Q: What does r2SCAN give for an O atom (bonded to 2 In and 1 Zn; 2.68 Å from the defect) at interstitial H (charge -1; as H on metal; nearest metals Zn at 1.7 Å, In at 2.0 Å, Zn at 2.5 Å, Zn at 3.2 Å and In at 3.3 Å) in amorphous In-Zn-O with In:Zn = 5:1 (remark: such values missed their lab check; a learned potential made the glass; usually not the lowest form at this charge)?
A: The ¹⁷O QCC (C_Q) is 5.86 MHz and the asymmetry parameter η of the electric field gradient tensor is 0.35.

Q: What does HSE06-D3(BJ)//r²SCAN+rVV10 give for the reaction Sn(NMe2)4 → Sn(NMe2)3* + NMe2* (dissociative adsorption) on bare monoclinic ZrO2(-111) (1.33 nm² cell) (remark: not checked against measurements)?
A: The pre-reaction adsorption energy (negative = energetically favorable) is -3.42 eV, the ΔE$_{rxn}$ (separated reactants → product) is -3.13 eV and the reaction energy from separated reactants to product at the most stable site found is -3.71 eV.

Q: What does optB88-vdW//rev-vdW-DF2 give for H$_2$O adsorbed on θ-CuAl$_2$(101) (Al/Cu-terminated) (remark: the same calculation in rev-vdW-DF2 missed its lab check)?
A: The E$_{ads}$ (negative if bound) is -0.54 eV.

Q: What does ωB97M-V//ωB97X-D3(BJ) give for the gas-phase dissociation CrO2(OEt)2⁺ → CrO(OEt)2 + O⁺ (remark: not checked against measurements; the double hybrid and the other functionals disagree; the ion is at best metastable)?
A: The energy change on dissociation at 0 K is 8.09 eV.

Task: estimate the DD-PBE0 on HSE06 geometries result for the Sc–Zr complex (ScAl–ZrAl) in 2H-aluminum nitride (charge 0, spin 1/2, about C1 symmetry, nucleus: N with 2 Al at 1.83 to 1.84 Å, 1 Zr at 2.04 Å and 1 Sc at 2.06 Å, 2.04 Å from the atom with the most spin).
Answer: ¹⁴N isotropic hyperfine coupling constant -1.10 MHz, dipolar hyperfine coupling T of ¹⁴N (A∥ = A$_{iso}$ + 2T) 1.96 MHz, e²Qq/h (¹⁴N) 0.91 MHz and net spin within the atom's Voronoi cell 0.051 electrons

Q: What does PBEsol + Kubo-Greenwood give for structurally amorphous Ru$_{54}$Al$_{36}$C$_{10}$ (rapidly cooled from the melt, vibrations excluded) (remark: the same calculation in r2SCAN missed its lab check on glasses; a learned potential made the glass)?
A: The residual dc resistivity is 201 μΩ cm.

Task: estimate the r²SCAN ΔSCF result for an O atom (neighbours Ga at 1.84 Å (which has 4 O), In at 2.12 Å (5 O), In at 2.21 Å (6 O); 2.47 Å from the defect) at an O vacancy (charge 0; the missing O was bonded to 2 In and 2 Ga; nearest metals Ga at 1.7 Å, Ga at 1.8 Å, In at 2.0 Å, In at 2.4 Å and In at 3.5 Å) in amorphous In-Ga-Zn oxide (In:Ga:Zn = 3:2:1) (remark: not checked against measurements; a learned potential made the glass; includes a lasting rearrangement of the glass).
Answer: O 1s binding energy relative to the average for oxygen in the defect-free film 0.44 eV

Task: estimate the LDA result for antipolar orthorhombic (Pbca) HfO2 with Al on 12.5% of the cation sites and compensating vacancies on 3.12% of the O sites (clamped to the polar phase's (001) plane at -2% biaxial strain, in its own lowest orientation, one quasi-random Hf28Al4O62 cell) (remark: not checked against measurements).
Answer: shortest edge length of the pseudo-cubic unit cell 4.838 Å, intermediate axis length of the pseudocubic unit cell 5.017 Å and length of the longest pseudocubic cell edge 5.079 Å